* Y3NiPt2Zn3 (P-62m), (0001) surface, ending in Pt2Zn3 over Y3Ni and, on the other side, ending in Y3Ni over Pt2Zn3: DFT-r2SCAN γ_avg 1.43 J/m², mean tensile surface stress τ (in-plane average) 0.6 N/m
* Pt3Ge2 (Pnma), (100) surface, ending in 2 Pt over Ge and, on the other side, ending in Pt over Ge: DFT-r2SCAN γ_avg 1.36 J/m², mean tensile surface stress τ (in-plane average) 1.3 N/m